Simulation summary

Calculations on cubic BaSrAgBi (space group F$\bar{4}$3m) with HISS (remark: doubtful: the gap is so narrow that the bands may be inverted) yield a hole effective mass (harmonic mean over directions) of 0.148 m₀.
With r2SCAN+D3(BJ)-ATM, we obtain for orthorhombic ordered Ga$_{0.5}$Al$_{0.5}$Sb (space group Pmm2) a hole effective mass (harmonic mean over directions) of 0.139 m₀.
With TASK, we obtain for tetragonal Cu$_{2}$CdSiSe$_{4}$ (space group I$\bar{4}$2m) a hole effective mass (harmonic mean over directions) of 0.459 m₀.
With SOGGA, we obtain for W4Se3STe4 (space group Cm) a hole effective mass (harmonic mean over directions) of 1.234 m₀.
Calculations on rhombohedral MgBe$_{2}$Zn$_{2}$Se$_{5}$ (space group R3m) with DFT-PBEsol yield a hole effective mass (harmonic mean over directions) of 0.360 m₀, a Voigt–Reuss–Hill shear modulus of 27.60 GPa, a Young's modulus (Voigt–Reuss–Hill average) of 72.48 GPa, a c$_{11}$ of 106.0 GPa and a c$_{12}$ of 41.90 GPa.
Calculations on hexagonal CsNaSe (space group P$\bar{6}$m2) with WC yield a hole effective mass (harmonic mean over directions) of 0.689 m₀.
With vdW-DF-cx, we obtain for monoclinic Al$_{2}$Si$_{2}$O$_{7}$ (space group C2/m) a hole effective mass (harmonic mean over directions) of 2.173 m₀.
Calculations on LaSc3O6 (space group R3) with DFT (r2SCAN) (remark: doubtful) yield a hole effective mass (harmonic mean over directions) of 2.220 m₀.
With LAK, we obtain for CdSnSeO6 (space group P312) (remark: doubtful) a hole effective mass (harmonic mean over directions) of 1.525 m₀.
With DFT (r2SCAN), we obtain for tetragonal barium metaniobate (BaNb$_{2}$O$_{6}$) (space group P4/mmm) (remark: doubtful) a hole effective mass (harmonic mean over directions) of 1.400 m₀.
With DFT-PBEsol, we obtain for tetragonal MgB$_{2}$C$_{2}$ (space group I4/mcm) a hole effective mass (harmonic mean over directions) of 0.367 m₀.
Calculations on rhombohedral ordered Mg$_{0.25}$Cd$_{0.25}$Zn$_{0.5}$O (space group R3m) with DFT-PBEsol yield a hole effective mass (harmonic mean over directions) of 0.527 m₀.
Calculations on trigonal ordered Mg$_{0.75}$Cd$_{0.25}$O (space group P3m1) with DFT-PBEsol yield a hole effective mass (harmonic mean over directions) of 1.122 m₀, a Voigt–Reuss–Hill shear modulus of 36.18 GPa, a Young's modulus (Voigt–Reuss–Hill average) of 98.22 GPa, a c$_{11}$ of 162.5 GPa and a c$_{12}$ of 92.76 GPa.
With WC, we obtain for tetragonal KTaP$_{2}$ (space group I$\bar{4}$2d) a hole effective mass (harmonic mean over directions) of 0.590 m₀.
With N12, we obtain for monoclinic AgCuGa$_{2}$Te$_{2}$S$_{2}$ (space group C2) (remark: doubtful: the gap is so narrow that the bands may be inverted) a hole effective mass (harmonic mean over directions) of 0.169 m₀.
Calculations on Zn2GeSiSb3As (space group P1) with hybrid DFT (HSE06) yield a hole effective mass (harmonic mean over directions) of 0.120 m₀ and an alloy formation enthalpy from the I$\bar{4}$ parent compounds Zn$_{2}$GeSiAs$_{4}$ and Zn$_{2}$GeSiSb$_{4}$ of 14.15 meV atom⁻¹.
Calculations on rhombohedral ordered MgS$_{0.25}$Se$_{0.5}$Te$_{0.25}$ (space group R3m) with DFT (r2SCAN) yield a hole effective mass (harmonic mean over directions) of 0.517 m₀.
With DFT (r2SCAN), we obtain for trigonal GaB$_{2}$NP$_{2}$ (space group P3m1) a hole effective mass (harmonic mean over directions) of 0.362 m₀, a Voigt–Reuss–Hill shear modulus of 140.7 GPa, a Young's modulus (Voigt–Reuss–Hill average) of 330.7 GPa, a c$_{11}$ of 380.7 GPa and a c$_{12}$ of 68.16 GPa.
With DFT (r2SCAN), we obtain for RbAuICl (space group R3m) a hole effective mass (harmonic mean over directions) of 1.735 m₀.
With DFT (r2SCAN), we obtain for tetragonal BaCdBiF (space group P4/nmm) a hole effective mass (harmonic mean over directions) of 0.281 m₀.
With EV93, we obtain for NaPt2Se3 (space group R-3m) a hole effective mass (harmonic mean over directions) of 0.758 m₀.
Calculations on cubic Ba$_{2}$LuAsO$_{6}$ (space group Fm$\bar{3}$m) with DFT-PBEsol (remark: doubtful) yield a hole effective mass (harmonic mean over directions) of 1.647 m₀.
Calculations on tetragonal GdOH (space group P4/nmm) with DFT (LDA) (remark: doubtful) yield a hole effective mass (harmonic mean over directions) of 1.142 m₀.
Calculations on hexagonal CsBeP (space group P6$_{3}$/mmc) with DFT-PBEsol (remark: doubtful: the gap is so narrow that the bands may be inverted) yield a hole effective mass (harmonic mean over directions) of 0.412 m₀.
Calculations on tetragonal ordered Rb$_{0.5}$K$_{0.5}$NaSe (space group P4mm) with hybrid DFT (HSE06) (remark: doubtful) yield a hole effective mass (harmonic mean over directions) of 1.257 m₀.
With mBJ, we obtain for tetragonal ordered Hg$_{0.25}$Cd$_{0.25}$Zn$_{0.5}$Te (space group P$\bar{4}$m2) a hole effective mass (harmonic mean over directions) of 0.268 m₀.
With SG4, we obtain for tetragonal TiPtO$_{4}$ (space group I4$_{1}$md) a hole effective mass (harmonic mean over directions) of 1.392 m₀, a Voigt–Reuss–Hill shear modulus of 80.05 GPa, a Young's modulus (Voigt–Reuss–Hill average) of 216.3 GPa, a c$_{11}$ of 456.9 GPa and a c$_{12}$ of 34.16 GPa.
Calculations on tetragonal RbNaZnO$_{2}$ (space group I4mm) with N12 (remark: doubtful) yield a hole effective mass (harmonic mean over directions) of 2.240 m₀.
With DFT (r2SCAN), we obtain for monoclinic NaPbCl$_{3}$ (space group Pm) (remark: doubtful) a hole effective mass (harmonic mean over directions) of 1.604 m₀.
Calculations on Y3Tl3S3TeSe2 (space group Cm) with rev-vdW-DF2 yield a hole effective mass (harmonic mean over directions) of 0.324 m₀.
With DFT-PBEsol, we obtain for monoclinic Ba$_{2}$CuAgCd$_{2}$S$_{5}$ (space group Cm) a hole effective mass (harmonic mean over directions) of 0.722 m₀, a Voigt–Reuss–Hill shear modulus of 20.88 GPa, a Young's modulus (Voigt–Reuss–Hill average) of 54.64 GPa, a maximum phonon frequency at Γ (simulation cell) of 300.1 1/cm, an alloy formation enthalpy from the C2/m parent compounds Ba$_{2}$Cu$_{2}$Cd$_{2}$S$_{5}$ and Ba$_{2}$Ag$_{2}$Cd$_{2}$S$_{5}$ of 1.030 meV atom⁻¹ and a ν$_{H}$ of 0.308.
Calculations on rhombohedral Zr$_{5}$SiN$_{8}$ (space group R$\bar{3}$m) with DFT-PBEsol (remark: doubtful) yield a hole effective mass (harmonic mean over directions) of 0.597 m₀.